We ran r2SCAN on HfCo2B2 (space group I4/mmm) and found that its volume is 10.0 Å³ per atom.

When a substitutional germanium impurity at the phosphorus site (GeP) in Li5PS (space group P4/mmm) (1 out of 8) is calculated with SOGGA (remark: doubtful), the net spin moment of the cell is 0.254 μB and the largest spin moment on one atom is 0.045 μB.

We ran r²SCAN+rVV10+SOC on the PbF3 (001) surface (space group Fm-3m) (film 9.0 angstroms in thickness) and found that its surface energy is 0.19 J/m².

When the (010) surface of ReFeP (space group Pnma) (7.5 Å film) is calculated with LDA (remark: doubtful: it includes the strain energy of another functional's geometry), the surface energy is 3.53 J/m².

When a substitutional iron impurity at the molybdenum site (FeMo) (15-fold site) in Mo4Ni3 (space group Cmmm) (1 out of 16) is calculated with r²SCAN+rVV10 (remark: doubtful: the cells may be in different spin or electronic states, so their differences needn't come from the stated change), the density of states within about 0.4 eV of the Fermi level is 0.951 states/eV per atom.

When neutral interstitial barium (Ba_i) in BaInTeO6 (space group P312) (pure-element reservoirs, 27-atom supercell) is calculated with r2SCAN, the defect formation energy is -7.47 eV.

When Hf3Zr3CN5 (space group Pmm2) is calculated with r²SCAN+rVV10, the density of states within about 0.4 eV of the Fermi level is 0.261 states/eV per atom.

When chalcopyrite BeGeN2 is calculated with PBEsol, the elastic Debye temperature is 850.9 K.

When Ge substituting for Mo in MoN (space group P3m1) (1 in 18) is calculated with r2SCAN, the density of states within about 0.4 eV of the Fermi level is 0.504 states/eV per atom.

When a sheet of As2S2Se (space group P21/c) (1 layer) is calculated with rVV10, the energy of formation is -0.06 eV per atom.

When Ta2MoO6 (space group P42/mnm) is calculated with HSE12s+SOC, the volume is 11.5 Å³ per atom.

When BaIrSbF (space group P4/nmm) is calculated with PBEsol, the density of states within about 0.4 eV of the Fermi level is 0.407 states/eV per atom.

We ran PBEsol on PtPdTe2Se2 (space group Pc) and found that its computed gap between filled and empty levels is 0.000 eV.

When the (010) surface of AgCoF4 (space group Cmmm) (10.9 Å film) is calculated with PBEsol+U (remark: not the ground state), the electron affinity is 6.31 eV.

We ran PBEsol on the (100) surface of InGaSSe (space group Pmn21) (11.7 Å film) and found that its surface energy is 0.53 J/m².

We ran HSE06 on a substitutional ruthenium impurity at the silicon site (RuSi) in ilmenite-type ZnSiO3 (space group R-3) (1 out of 8) (remark: doubtful) and found that its computed widest gap near the Fermi level is 2.358 eV.